Calculations on NaSbSe2 [C2/c] (gap: HSE06, wavelength: 589, thickness: 500) with r²SCAN with spin-orbit coupling, by independent particles and with the shift to HSE06's gap, where absorption reaches 1 per μm yield a threshold energy hν for an absorption coefficient of 1 per μm including the spin-orbit interaction of 1.10 eV. Calculations on TlLuS2O8 [R-3] (gap: HSE06, wavelength: 589, thickness: 500) with PBE with spin-orbit coupling, by independent particles and with the shift to HSE06's gap, where absorption reaches 1 per μm (remark: by direct transitions alone, 0.61 eV above the indirect gap) yield a threshold energy hν for an absorption coefficient of 1 per μm including the spin-orbit interaction of 6.74 eV. Calculations on NiGe2Se4 [P2/m] (gap: HSE06, wavelength: 1550, thickness: 500) with PBE with spin-orbit coupling, by independent particles and with the shift to HSE06's gap, where absorption reaches 1 per μm (remark: by direct transitions alone, 0.74 eV above the indirect gap) yield a threshold energy hν for an absorption coefficient of 1 per μm including the spin-orbit interaction of 2.02 eV. With r²SCAN with spin-orbit coupling, by independent particles and with the shift to HSE06's gap, where absorption reaches 1 per μm, we obtain for Au3AgSe2 [R-3m] (gap: HSE06, wavelength: 589, thickness: 500) (remark: by direct transitions alone, 0.41 eV above the indirect gap) a threshold energy hν for an absorption coefficient of 1 per μm including the spin-orbit interaction of 1.81 eV. Calculations on dolomite calcium magnesium carbonate [R-3] (gap: HSE06, wavelength: 589, thickness: 500) with r²SCAN with spin-orbit coupling, by independent particles and with the shift to HSE06's gap, where absorption reaches 1 per μm (remark: by direct transitions alone, 0.47 eV above the indirect gap) yield a threshold energy hν for an absorption coefficient of 1 per μm including the spin-orbit interaction of 7.68 eV. With PBE with spin-orbit coupling, by independent particles and with the shift to r²SCAN+rVV10's gap, where absorption reaches 1 per μm, we obtain for germanium selenide [Cmcm] (gap: own, wavelength: 589, thickness: 500) (remark: by direct transitions alone, 0.40 eV above the indirect gap) a threshold energy hν for an absorption coefficient of 1 per μm including the spin-orbit interaction of 0.89 eV. With PBE with spin-orbit coupling, by independent particles and with the shift to HSE06's gap, where absorption reaches 1 per μm, we obtain for chalcopyrite GaInP2 (gap: HSE06, wavelength: 1550, thickness: 500) a threshold energy hν for an absorption coefficient of 1 per μm including the spin-orbit interaction of 2.07 eV. Calculations on Ba2LuSbO6 [Fm-3m] (gap: HSE06, wavelength: 266, thickness: 500) with PBE with spin-orbit coupling, by independent particles and with the shift to HSE06's gap, where absorption reaches 1 per μm yield a threshold energy hν for an absorption coefficient of 1 per μm including the spin-orbit interaction of 5.60 eV. Calculations on NaCuS [P63/mmc] (gap: HSE06, wavelength: 589, thickness: 500) with r²SCAN with spin-orbit coupling, by independent particles and with the shift to HSE06's gap, where absorption reaches 1 per μm yield a threshold energy hν for an absorption coefficient of 1 per μm including the spin-orbit interaction of 1.50 eV. With PBE with spin-orbit coupling, by independent particles and with the shift to HSE06's gap, where absorption reaches 1 per μm, we obtain for TlAcTe2 [R-3m] (gap: HSE06, wavelength: 589, thickness: 500) (remark: by direct transitions alone, 0.69 eV above the indirect gap) a threshold energy hν for an absorption coefficient of 1 per μm including the spin-orbit interaction of 2.29 eV. Calculations on Ta2Hg3O2F8 [P1] (gap: HSE06, wavelength: 589, thickness: 500) with r²SCAN with spin-orbit coupling, by independent particles and with the shift to HSE06's gap, where absorption reaches 1 per μm yield a threshold energy hν for an absorption coefficient of 1 per μm including the spin-orbit interaction of 2.26 eV. Calculations on lead magnesium niobate [Cmmm] (gap: HSE06, wavelength: 589, thickness: 500) with PBE with spin-orbit coupling, by independent particles and with the shift to HSE06's gap, where absorption reaches 1 per μm (remark: by direct transitions alone, 0.21 eV above the indirect gap) yield a threshold energy hν for an absorption coefficient of 1 per μm including the spin-orbit interaction of 3.21 eV.